First-principles data

| crystal | system | functional | remark | standard Gibbs energy change at 25 °C [kJ/mol] |
|---|---|---|---|---|
| aqueous conversion of [Ce(OH)4(H2O)2] (distorted octahedral, singlet) to [Ce(OH)4(H2O)3] (pentagonal bipyramidal, singlet) | reaction balanced with liquid water | LC-ωPBE-D3(BJ)/SMD//B3LYP-D4 with no outer waters | not checked against measurements | 25.6 |
| the aqueous conversion of [Zr(C2H3O2)(OH)(H2O)6]²⁺ (dodecahedral, singlet, ligand bound by 1 carboxyl O) to [Zr(C2H3O2)(OH)(H2O)5]²⁺ (dodecahedral, singlet, ligand bound by 2 carboxyl O) | balanced by liquid water; ligand, in any protonation state: acetate | r2SCAN-D4/SMD//B3LYP-D4 with no outer waters | not checked against measurements | -17.1 |
| the aqueous conversion of [Pb(HO2)(H2O2)(OH)] (distorted trigonal pyramidal, singlet, ligand bound by 1 O and 1 OH, protonated at O ×2 and coordinated O) to [Pb(HO2)2(H2O)] (trigonal pyramidal, singlet, ligand bound by 2 O, protonated at O ×2) | balanced by liquid water; ligand, in any protonation state: peroxide | LC-ωPBE-D3(BJ)/SMD//B3LYP-D4 with no outer waters | not checked against measurements | 1.6 |
| aqueous conversion of [Co(NH2OH)2(H2O)4]²⁺ (octahedral, quartet, ligand bound by 1 O on N and 1 amine N, protonated at O on N and amine N) to [Co(NH2OH)2(H2O)3]²⁺ (square pyramidal, quartet, ligand bound by 1 O on N and 1 amine N, protonated at O on N and amine N) | balanced by liquid water; ligand, in any protonation state: hydroxylamine | r2SCAN-D4/SMD//B3LYP-D4 with no outer waters | not checked against measurements | 24.5 |
| the aqueous conversion of [Ce(O2)(H2O)6]²⁺ (distorted dodecahedral, singlet, ligand bound by 2 O) to [Ce(O2)(H2O)7]²⁺ (tricapped trigonal prismatic, singlet, ligand bound by 2 O) | balanced by liquid water; ligand, in any protonation state: peroxide | PBE0-D3(BJ)/SMD//B3LYP-D4 with no outer waters | not checked against measurements; a structure keeps a stray imaginary mode | 10.4 |
| the aqueous conversion of [PbF2(H2O)] (distorted trigonal pyramidal, singlet) to [PbF2] (bent, singlet) | balanced by liquid water | r2SCAN-D4/SMD//B3LYP-D4 with no outer waters | not checked against measurements | 12.6 |
| the aqueous conversion of [Ga(H2PO4)(OH)(H2O)4]⁺ (octahedral, singlet, ligand bound by 1 phosphoryl O, protonated at phosphoryl O ×2) to [Ga(H2PO4)(OH)(H2O)3]⁺ (trigonal bipyramidal, singlet, ligand bound by 1 phosphoryl O, protonated at phosphoryl O ×2) | balanced by liquid water; ligand, in any protonation state: phosphate | PBE0-D3(BJ)/SMD//B3LYP-D4 with no outer waters | not checked against measurements | 16.7 |
| aqueous conversion of [Mn(C2H4NO2)(H2O)4]⁺ (octahedral, sextet, ligand bound by 1 amine N and 1 carboxyl O) to [Mn(C2H4NO2)(H2O)3]⁺ (trigonal bipyramidal, sextet, ligand bound by 1 amine N and 1 carboxyl O) | balanced by liquid water; ligand, in any protonation state: glycinate | LC-ωPBE-D3(BJ)/SMD//B3LYP-D4 with no outer waters | not checked against measurements | 7.0 |
| aqueous conversion of [Zn(C3H4N2)2(H2O)4]²⁺ (octahedral, singlet, ligand bound by 2 ring N, protonated at ring N ×2) to [Zn(C3H4N2)2(H2O)3]²⁺ (trigonal bipyramidal, singlet, ligand bound by 2 ring N, protonated at ring N ×2) | balanced by liquid water; ligand, in any protonation state: imidazole | ωB97M-V/SMD//B3LYP-D4 with no outer waters | not checked against measurements | -3.4 |
| the aqueous conversion of [Zr(CHO2)(OH)3(H2O)2] (distorted octahedral, singlet, ligand bound by 1 carboxyl O) to [Zr(CHO2)(OH)3(H2O)] (octahedral, singlet, ligand bound by 2 carboxyl O) | balanced by liquid water; ligand, in any protonation state: formate | ωB97M-V/SMD//B3LYP-D4 with no outer waters | not checked against measurements | 10.1 |
| aqueous conversion of [Ti(C4H5O4)(OH)3(H2O)] (distorted octahedral, singlet, ligand bound by 2 carboxyl O, protonated at carboxyl O) to [Ti(C4H5O4)(OH)3(H2O)2] (octahedral, singlet, ligand bound by 1 carboxyl O, protonated at carboxyl O) | balanced by liquid water; ligand, in any protonation state: succinate | r2SCAN-D4/SMD//B3LYP-D4 with no outer waters | not checked against measurements | -0.1 |
| the aqueous conversion of [Co(C5H7O2)(OH)(H2O)3] (octahedral, quartet, ligand bound by 2 carbonyl O) to [Co(C5H7O2)(OH)(H2O)2] (trigonal bipyramidal, quartet, ligand bound by 2 carbonyl O) | balanced by liquid water; ligand, in any protonation state: acetylacetonate | ωB97M-V/SMD//B3LYP-D4 with 12 explicit outer waters and a learned potential's vibrations | not checked against measurements; unsure by about 10 kJ/mol | 20.0 |